First-principles data

[DFT (LDA)] (010)-oriented Ge₃SSeTe surface in Cm, monoclinic, d_slab = 7.9 Å: electron affinity (EA) = 4.3 eV
[SevenNet-0 (machine-learned potential)] Sc₂TiSiO₇ in Cm, monoclinic: B0 = 134 GPa
[DFT-PBEsol] (10-10)-oriented ScInGa₂O₆ surface in P-3m1, trigonal, d_slab = 11.5 Å: calculated band gap = 1.9 eV
[PBE+rVV10L] GaAl5N3As3 in P3m1: DOS near EF (about ±0.4 eV) = 0.087 states/eV per atom
[DFT-PBE] rock-salt CaS in Fm-3m, (001) surface, 11.3 Å film: calculated Eg^dir = 2.422 eV; vs experimental value: bulk CaS (NaCl structure, Fm-3m): smallest direct gap = 5.34 eV (2 K, at X)
[DFT (LDA)] (010)-oriented Pd₂SiGe surface in Pmc2₁, orthorhombic, d_slab = 12.3 Å: DOS near EF (about ±0.2 eV) = 0.411 states/eV per atom
[rev-vdW-DF2] 1T-PtSe2 in P-3m1, sheet, 5 layers: DOS near EF (about ±0.2 eV) = 0.192 states/eV per atom
[PBE+D3(BJ)] ZrSeTe in P3m1, sheet, 2 layers (remark: doubtful): electron work function = 5.0 eV